Task: estimate the r2SCAN + SOC result for p-type carriers in As2 Mg1 O8 Zn2 (No. 14).
Answer: Seebeck coefficient S at T = 600 K and doping concentration 1e+18 cm⁻³ 803 μV/K, Seebeck coefficient S at T = 600 K and doping concentration 1e+19 cm⁻³ 604 μV/K, Seebeck coefficient S at T = 600 K and doping concentration 1e+20 cm⁻³ 406 μV/K and Seebeck coefficient S at T = 600 K and doping concentration 1e+21 cm⁻³ 206 μV/K

Task: estimate the r2SCAN + SOC result for electron transport in Bi2 O3 (No. 60).
Answer: maximum PF/τ at 300 K 3.6 ×10¹⁰ W/(m K² s), maximum PF/τ at 600 K 9.5 ×10¹⁰ W/(m K² s) and maximum PF/τ at 900 K 16 ×10¹⁰ W/(m K² s)